Computed values

formula, system, method, shortest Cl–Ni interatomic distance [angstrom], shortest Cl–Al interatomic distance [angstrom], Q_Bader of solute Cl [e], "grain boundary expansion relative to the clean boundary, measured along the boundary normal [angstrom]"
chlorine on the Ni sublattice at the Σ3 (111)[1-10] symmetric tilt grain boundary in NiAl with the CsCl structure, number of solute atoms per unit GB area = 1.76 nm⁻², DFT-r2SCAN, 2.10, 2.36, -1.04, 0.19